First-principles data

| crystal | space group | case | functional | remark | theoretical band gap [eV] | observed |
|---|---|---|---|---|---|---|
| Y6Ga3O2 | I4/mmm | - | DFT-LDA | - | 0.00 | - |
| hexagonal Ni3N | - | biaxial ε∥ = +3%, (10-10) plane | PBEsol+DMFT | - | 0.00 | - |
| cubic Laves phase LaNi2 | - | - | r2SCAN+rVV10 | - | 0.00 | LaNi2 (phase not stated): band gap = 0 eV (a metal, no gap) |
| LaFCl2 | R3m | at 2 gigapascals | HSE06+D3 | doubtful: two programs disagree under rev-vdW-DF2 | 5.69 | - |
| HgB4O7 | Cmcm | - | DD-r2SCANH | - | 6.20 | - |
| Bi3Se4 | R-3m | biaxial ε∥ = -3%, (0001) plane | TPSS | - | 0.00 | - |
| SrAg2S2 | I41/amd | uniaxial [100] strain of +1.5%, laterally clamped | mBEEF | - | 2.70 | - |
| ordered PbS0.4Se0.2Te0.4 | I4mm | - | HSE06 hybrid DFT | - | 1.01 | - |